DFT results

With PBEsol, we obtain for the band of the C-C stretch of CH3 bonded to C (mixed with the wag of CH2 bonded to C and Si; one mode per cell) at the reacting site after the step O-H* + Si(nPr)(OMe)3 → O-Si(nPr)(OMe)2* + MeOH on a-SiO2 terminated by OH at an areal density of 4.1 nm⁻² (slab model with a cell area of 1.5 nm²) (remark: one small patch, and a learned potential made the glass; the product may have lower forms) a mean bond distance of the stretching bonds of 1.521 Å.